Relaxed structures from a DFT study of Ga on Si's site at the threading edge (a-type) dislocation in SiC (P63mc)

They can include metastable forms and reference structures, such as a clean host or a free molecule. Learned potentials proposed many of the starting structures, and made any amorphous part.

The defect in the perfect supercell (C240GaSi239, charge -1), relaxed in r2SCAN:
480
Lattice="15.3883 -15.992 0 15.3883 15.992 0 0 0 10.0766" pbc="T T T"
Si 16.927 -13.339 0.015
Si 0.009 0.004 0.015
Si 3.068 0.004 0.015
C 13.85 -13.329 1.887
C 16.927 -13.315 1.906
C 12.311 -10.662 1.887
C 15.386 -10.658 1.885
C 18.468 -10.658 1.885
C 7.695 -7.998 1.887
C 10.772 -7.997 1.886
C 13.849 -7.995 1.886
C 16.927 -7.995 1.886
C 20.005 -7.995 1.886
C 6.157 -5.334 1.886
C 9.234 -5.332 1.886
C 12.311 -5.331 1.886
C 15.388 -5.33 1.886
C 18.466 -5.33 1.886
C 21.543 -5.331 1.886
C 24.62 -5.332 1.886
C 4.619 -2.671 1.884
C 7.696 -2.668 1.886
C 10.773 -2.666 1.886
C 13.85 -2.665 1.886
C 16.927 -2.665 1.886
C 20.004 -2.665 1.886
C 23.081 -2.666 1.886
C 26.158 -2.668 1.886
C 3.089 -0.008 1.906
C 6.16 -0.002 1.884
C 9.236 -0.001 1.886
C 12.312 -0.001 1.886
C 15.389 0 1.886
C 18.465 0 1.886
C 21.542 -0.001 1.886
C 24.618 -0.001 1.886
C 27.694 -0.002 1.884
C 30.765 -0.008 1.906
C 4.615 2.663 1.887
C 7.694 2.664 1.887
C 10.772 2.664 1.887
C 13.85 2.665 1.886
C 16.927 2.665 1.886
C 20.004 2.665 1.886
C 23.082 2.664 1.887
C 26.16 2.664 1.887
C 6.155 5.33 1.887
C 9.232 5.329 1.887
C 12.31 5.329 1.887
C 15.388 5.33 1.887
C 18.466 5.33 1.887
C 21.544 5.329 1.887
C 24.622 5.329 1.887
C 7.693 7.995 1.886
C 10.771 7.994 1.887
C 13.849 7.994 1.887
C 16.927 7.995 1.887
C 20.005 7.994 1.887
C 12.309 10.658 1.886
C 15.388 10.659 1.887
C 18.466 10.659 1.887
C 13.846 13.321 1.884
C 16.927 13.326 1.887
Si 15.391 -14.219 2.529
Si 13.853 -11.554 2.519
Si 16.927 -11.545 2.522
Si 9.234 -8.887 2.518
Si 12.312 -8.887 2.518
Si 15.388 -8.886 2.517
Si 18.466 -8.886 2.517
Si 21.542 -8.887 2.518
Si 7.695 -6.221 2.517
Si 10.772 -6.221 2.517
Si 13.849 -6.22 2.517
Si 16.927 -6.221 2.517
Si 20.005 -6.22 2.517
Si 23.082 -6.221 2.517
Si 6.155 -3.556 2.517
Si 9.232 -3.555 2.517
Si 12.31 -3.554 2.517
Si 15.388 -3.555 2.517
Si 18.466 -3.555 2.517
Si 21.544 -3.554 2.517
Si 24.621 -3.555 2.517
Si 1.539 -0.887 2.53
Si 4.622 -0.893 2.522
Si 7.694 -0.889 2.517
Si 10.771 -0.889 2.517
Si 13.849 -0.889 2.517
Si 16.927 -0.889 2.517
Si 20.005 -0.889 2.517
Si 23.082 -0.889 2.517
Si 26.16 -0.889 2.517
Si 29.232 -0.893 2.522
Si 3.075 1.773 2.529
Si 6.151 1.774 2.519
Si 9.231 1.775 2.518
Si 12.309 1.776 2.517
Si 15.388 1.777 2.517
Si 18.466 1.777 2.517
Si 21.544 1.776 2.517
Si 24.623 1.775 2.518
Si 27.703 1.774 2.519
Si 4.613 4.438 2.519
Si 7.691 4.439 2.518
Si 10.77 4.441 2.518
Si 13.849 4.442 2.517
Si 16.927 4.442 2.517
Si 20.005 4.442 2.517
Si 23.084 4.441 2.518
Si 26.163 4.439 2.518
Si 9.231 7.105 2.518
Si 12.31 7.107 2.518
Si 15.388 7.108 2.518
Si 18.466 7.108 2.518
Si 21.544 7.107 2.517
Si 10.771 9.771 2.517
Si 13.85 9.773 2.518
Si 16.927 9.774 2.518
Si 20.004 9.773 2.518
Si 12.311 12.436 2.517
Si 15.389 12.441 2.519
Si 18.465 12.441 2.519
C 15.388 -14.217 4.42
C 13.85 -11.55 4.413
C 16.927 -11.534 4.404
C 9.234 -8.887 4.412
C 12.311 -8.885 4.412
C 15.387 -8.88 4.411
C 18.467 -8.88 4.411
C 21.543 -8.885 4.412
C 7.697 -6.223 4.412
C 10.773 -6.221 4.412
C 13.849 -6.217 4.412
C 16.927 -6.217 4.411
C 20.005 -6.217 4.412
C 23.081 -6.221 4.412
C 6.16 -3.56 4.411
C 9.236 -3.557 4.412
C 12.312 -3.554 4.412
C 15.388 -3.553 4.411
C 18.465 -3.553 4.411
C 21.542 -3.554 4.412
C 24.618 -3.557 4.412
C 1.539 -0.89 4.421
C 4.632 -0.9 4.404
C 7.701 -0.892 4.411
C 10.775 -0.89 4.412
C 13.851 -0.889 4.412
C 16.927 -0.888 4.412
C 20.003 -0.889 4.412
C 23.079 -0.89 4.412
C 26.153 -0.892 4.411
C 29.222 -0.9 4.404
C 3.077 1.775 4.42
C 6.156 1.774 4.414
C 9.234 1.775 4.412
C 12.311 1.776 4.412
C 15.388 1.777 4.412
C 18.465 1.777 4.412
C 21.543 1.776 4.412
C 24.62 1.775 4.412
C 27.698 1.774 4.414
C 4.615 4.442 4.413
C 7.693 4.44 4.413
C 10.771 4.441 4.412
C 13.849 4.441 4.412
C 16.927 4.442 4.412
C 20.005 4.441 4.412
C 23.082 4.441 4.412
C 26.161 4.44 4.413
C 9.231 7.105 4.412
C 12.31 7.106 4.412
C 15.388 7.106 4.412
C 18.466 7.106 4.412
C 21.544 7.106 4.412
C 10.769 9.769 4.412
C 13.848 9.771 4.413
C 16.927 9.771 4.413
C 20.006 9.771 4.413
C 12.305 12.432 4.411
C 15.387 12.436 4.414
C 18.467 12.436 4.414
Si 13.855 -13.332 5.043
Si 16.927 -13.313 5.048
Si 12.315 -10.665 5.037
Si 15.39 -10.659 5.039
Si 18.464 -10.659 5.039
Si 7.696 -7.998 5.036
Si 10.774 -7.998 5.036
Si 13.85 -7.996 5.036
Si 16.927 -7.996 5.035
Si 20.004 -7.995 5.036
Si 6.158 -5.333 5.036
Si 9.234 -5.333 5.036
Si 12.311 -5.331 5.035
Si 15.388 -5.331 5.035
Si 18.466 -5.331 5.035
Si 21.543 -5.331 5.035
Si 24.619 -5.333 5.036
Si 4.621 -2.668 5.039
Si 7.696 -2.668 5.035
Si 10.773 -2.666 5.035
Si 13.85 -2.666 5.035
Si 16.927 -2.666 5.035
Si 20.004 -2.666 5.035
Si 23.081 -2.666 5.035
Si 26.158 -2.668 5.035
Si 3.091 -0.01 5.048
Si 6.158 -0.005 5.039
Si 9.234 -0.002 5.036
Si 12.311 -0.001 5.036
Si 15.388 0 5.035
Si 18.466 0 5.035
Si 21.543 -0.001 5.036
Si 24.62 -0.002 5.036
Si 27.696 -0.005 5.039
Si 30.763 -0.01 5.048
Si 4.61 2.66 5.043
Si 7.69 2.662 5.037
Si 10.77 2.664 5.036
Si 13.849 2.665 5.036
Si 16.927 2.665 5.036
Si 20.005 2.665 5.036
Si 23.084 2.664 5.036
Si 26.164 2.662 5.037
Si 6.151 5.327 5.037
Si 9.23 5.328 5.036
Si 12.309 5.33 5.036
Si 15.388 5.331 5.036
Si 18.466 5.331 5.036
Si 21.545 5.33 5.036
Si 24.624 5.328 5.036
Si 7.692 7.994 5.036
Si 10.769 7.994 5.036
Si 13.849 7.996 5.036
Si 16.927 7.997 5.036
Si 20.005 7.996 5.036
Si 12.308 10.659 5.036
Si 15.388 10.664 5.037
Si 18.466 10.664 5.037
Si 13.845 13.324 5.039
Si 16.927 13.331 5.043
C 13.85 -13.329 6.929
C 16.927 -13.224 6.893
C 12.309 -10.662 6.926
C 15.377 -10.642 6.926
C 18.477 -10.642 6.926
C 7.696 -8.001 6.925
C 10.772 -7.997 6.925
C 13.845 -7.989 6.925
C 16.927 -7.991 6.924
C 20.009 -7.989 6.925
C 6.16 -5.341 6.925
C 9.235 -5.333 6.924
C 12.31 -5.329 6.924
C 15.388 -5.329 6.924
C 18.466 -5.329 6.924
C 21.544 -5.329 6.924
C 24.619 -5.334 6.925
C 4.629 -2.688 6.927
C 7.7 -2.67 6.924
C 10.774 -2.666 6.924
C 13.85 -2.665 6.924
C 16.927 -2.665 6.924
C 20.004 -2.665 6.924
C 23.08 -2.666 6.924
C 26.154 -2.67 6.924
C 3.169 -0.055 6.893
C 30.685 -0.055 6.893
C 6.179 -0.003 6.927
C 9.242 -0.001 6.925
C 12.314 -0.001 6.924
C 15.389 0 6.924
C 18.465 0 6.924
C 21.54 0 6.924
C 24.612 -0.001 6.925
C 27.675 -0.003 6.927
C 4.616 2.663 6.929
C 7.696 2.664 6.926
C 10.773 2.664 6.925
C 13.85 2.665 6.925
C 16.927 2.665 6.925
C 20.004 2.665 6.925
C 23.081 2.664 6.925
C 26.158 2.664 6.926
C 6.156 5.33 6.926
C 9.233 5.329 6.925
C 12.311 5.329 6.925
C 15.388 5.329 6.925
C 18.466 5.329 6.925
C 21.543 5.329 6.925
C 24.621 5.329 6.925
C 7.694 7.995 6.925
C 10.77 7.991 6.925
C 13.849 7.993 6.925
C 16.927 7.993 6.925
C 20.005 7.993 6.925
C 12.305 10.651 6.925
C 15.388 10.657 6.926
C 18.466 10.657 6.926
C 13.837 13.304 6.927
C 16.927 13.325 6.929
Si 15.399 -12.43 7.55
Si 18.455 -12.43 7.55
Si 3.092 -1.775 7.55
Si 4.62 0.872 7.55
Si 29.234 0.872 7.55
Si 12.317 -12.443 7.556
Si 10.774 -9.776 7.556
Si 13.848 -9.768 7.555
Si 16.927 -9.772 7.554
Si 20.006 -9.768 7.555
Si 9.234 -7.11 7.556
Si 12.31 -7.106 7.555
Si 15.388 -7.107 7.555
Si 18.466 -7.107 7.555
Si 21.544 -7.106 7.555
Si 4.621 -4.449 7.556
Si 7.695 -4.445 7.555
Si 10.772 -4.443 7.555
Si 13.849 -4.443 7.555
Si 16.927 -4.443 7.555
Si 20.005 -4.443 7.555
Si 23.082 -4.443 7.555
Si 26.159 -4.445 7.555
Si 6.157 -1.78 7.554
Si 9.234 -1.778 7.555
Si 12.311 -1.777 7.555
Si 15.388 -1.777 7.555
Si 18.466 -1.777 7.555
Si 21.543 -1.777 7.555
Si 24.62 -1.778 7.555
Si 27.697 -1.78 7.554
Ga 1.539 0.887 7.562
Si 7.701 0.885 7.556
Si 10.774 0.887 7.556
Si 13.85 0.888 7.555
Si 16.927 0.888 7.555
Si 20.004 0.888 7.555
Si 23.079 0.887 7.556
Si 26.153 0.885 7.556
Si 6.149 3.549 7.556
Si 9.23 3.551 7.556
Si 12.31 3.553 7.556
Si 15.388 3.553 7.556
Si 18.466 3.553 7.556
Si 21.544 3.553 7.556
Si 24.623 3.551 7.556
Si 7.692 6.216 7.556
Si 10.77 6.216 7.556
Si 13.849 6.218 7.556
Si 16.927 6.219 7.556
Si 20.005 6.218 7.556
Si 23.084 6.216 7.556
Si 9.232 8.882 7.556
Si 12.308 8.88 7.556
Si 15.388 8.885 7.556
Si 18.466 8.885 7.556
Si 21.546 8.88 7.556
Si 13.844 11.543 7.556
Si 16.927 11.555 7.556
Si 15.374 14.217 7.55
C 16.927 -9.771 9.45
C 15.388 -7.107 9.45
C 18.466 -7.107 9.45
C 13.849 -4.442 9.45
C 16.927 -4.442 9.45
C 20.005 -4.442 9.45
C 6.157 -1.779 9.45
C 15.388 -1.777 9.45
C 18.465 -1.777 9.45
C 27.697 -1.779 9.45
C 12.31 -12.439 9.452
C 15.39 -12.438 9.451
C 18.464 -12.438 9.451
C 10.771 -9.774 9.451
C 13.848 -9.771 9.451
C 20.006 -9.771 9.451
C 9.233 -7.109 9.45
C 12.31 -7.107 9.45
C 21.544 -7.107 9.45
C 4.618 -4.447 9.451
C 7.695 -4.444 9.45
C 10.772 -4.443 9.45
C 23.082 -4.443 9.45
C 26.159 -4.445 9.45
C 3.079 -1.778 9.451
C 9.234 -1.778 9.45
C 12.311 -1.777 9.45
C 21.543 -1.777 9.45
C 24.62 -1.778 9.45
C 4.617 0.885 9.451
C 7.697 0.887 9.451
C 10.774 0.888 9.45
C 13.85 0.888 9.45
C 16.927 0.888 9.45
C 20.004 0.888 9.45
C 23.08 0.888 9.45
C 26.157 0.887 9.451
C 29.237 0.885 9.451
C 6.156 3.553 9.452
C 9.233 3.552 9.451
C 12.311 3.553 9.45
C 15.388 3.553 9.45
C 18.466 3.553 9.45
C 21.543 3.553 9.45
C 24.621 3.552 9.451
C 7.694 6.218 9.451
C 10.771 6.217 9.451
C 13.849 6.217 9.451
C 16.927 6.217 9.451
C 20.005 6.217 9.451
C 23.083 6.217 9.451
C 9.233 8.883 9.45
C 12.31 8.881 9.451
C 15.388 8.882 9.451
C 18.466 8.882 9.451
C 21.544 8.881 9.451
C 13.848 11.545 9.451
C 16.927 11.547 9.452
C 15.386 14.214 9.451
C 1.539 0.887 9.563
Si 13.856 -13.332 10.071
Si 12.313 -10.665 10.074
Si 15.389 -10.667 10.072
Si 18.465 -10.667 10.072
Si 7.694 -7.998 10.074
Si 10.772 -7.998 10.074
Si 13.849 -7.998 10.074
Si 16.927 -7.999 10.073
Si 20.005 -7.998 10.074
Si 6.154 -5.332 10.074
Si 9.232 -5.332 10.074
Si 12.31 -5.332 10.074
Si 15.388 -5.332 10.073
Si 18.466 -5.332 10.073
Si 21.544 -5.332 10.074
Si 24.622 -5.332 10.074
Si 4.612 -2.664 10.072
Si 7.692 -2.666 10.073
Si 10.771 -2.666 10.074
Si 13.849 -2.666 10.074
Si 16.927 -2.666 10.074
Si 20.005 -2.666 10.074
Si 23.083 -2.666 10.074
Si 26.162 -2.666 10.073
Si 6.151 0 10.072
Si 9.232 0 10.074
Si 12.31 0 10.074
Si 15.388 -0.001 10.074
Si 18.466 -0.001 10.074
Si 21.544 -0.001 10.074
Si 24.622 0 10.074
Si 27.703 0 10.072
Si 4.61 2.66 10.072
Si 7.691 2.663 10.074
Si 10.77 2.664 10.074
Si 13.849 2.665 10.074
Si 16.927 2.665 10.074
Si 20.005 2.665 10.074
Si 23.084 2.664 10.074
Si 26.163 2.663 10.074
Si 6.153 5.327 10.074
Si 9.231 5.329 10.074
Si 12.31 5.33 10.074
Si 15.388 5.33 10.074
Si 18.466 5.33 10.074
Si 21.544 5.33 10.074
Si 24.623 5.329 10.074
Si 7.694 7.994 10.074
Si 10.771 7.994 10.074
Si 13.849 7.995 10.074
Si 16.927 7.996 10.074
Si 20.005 7.995 10.074
Si 12.311 10.66 10.074
Si 15.389 10.662 10.074
Si 18.465 10.662 10.074
Si 13.853 13.328 10.072
Si 16.927 13.332 10.071
